## α-gallia [R-3c], P substituting for O
r²SCAN with HSE06 band edges results
remark: such peaks were too low in GaN; this method missed its lab check on levels
emission peak energy for radiative hole capture in charge state -1: 2.23 eV

## elemental silicon-I, substitutional H dopant
r²SCAN with HSE06 band edges results
remark: not converged with the cell's size; such peaks were too low in GaN; this method missed its lab check on levels
emission peak energy for radiative electron capture in charge state +1: 0.64 eV

## Si2CN4 [Aea2], interstitial Cl
r²SCAN with HSE06 band edges results
remark: a lower state may be missing; such peaks were too low in GaN
emission peak energy for radiative electron capture in charge state 0: 2.66 eV

## 3C-carborundum, Ba substituting for C
r²SCAN with HSE06 band edges results
remark: an unsure finite-size correction; such peaks were too low in GaN
emission peak energy for radiative electron capture in charge state +3: 0.97 eV

## alpha-quartz silicon dioxide, Pt substituting for Si
r²SCAN with HSE06 band edges results
remark: such peaks were too low in GaN
emission peak energy for radiative electron capture in charge state 0: 3.01 eV

## monoclinic HfZrO₄ (hafnium zirconate) [P2₁], Sb substituting for Hf, alloy with ordered site occupancies
r²SCAN with HSE06 band edges results
remark: such peaks were too low in GaN; this method missed its lab check on levels
emission peak energy for radiative hole capture in charge state -1: 1.95 eV

## sphalerite zinc telluride, Ta interstitial
r²SCAN+rVV10 with HSE06 band edges results
remark: a lower state may be missing; such peaks were too low in GaN
emission peak energy for radiative hole capture in charge state +1: 1.03 eV

## 2H-tungsten(IV) selenide [P6₃/mmc], Li substituting for W
r²SCAN+rVV10 with HSE06 band edges results
remark: a lower state may be missing; such peaks were too low in GaN
emission peak energy for radiative hole capture in charge state -2: 0.90 eV

## InAl7N8 [Cm], Pb on In's site, an ordered alloy
r²SCAN with HSE06 band edges results
remark: such peaks were too low in GaN; this method missed its lab check on levels
emission peak energy for radiative hole capture in charge state 0: 2.60 eV

## α-aluminium oxide [R-3c], P interstitial
r²SCAN with HSE06 band edges results
remark: a lower state may be missing; not converged with the cell's size; an unsure finite-size correction; such peaks were too low in GaN
emission peak energy for radiative electron capture in charge state +4: 3.18 eV

## beta-trisilicon tetranitride, Ag interstitial
r²SCAN with HSE06 band edges results
remark: a lower state may be missing; a charge may not be stable; such peaks were too low in GaN
emission peak energy for radiative hole capture in charge state 0: 3.59 eV

## monoclinic Al₇BN₈ [Cm], C substituting for N, ordered alloy, Wyckoff position 2a, neighbors: 1 B + 3 Al, mean distance 1.83 Å
r²SCAN with HSE06 band edges results
remark: such peaks were too low in GaN; this method missed its lab check on levels
emission peak energy for radiative electron capture in charge state 0: 2.35 eV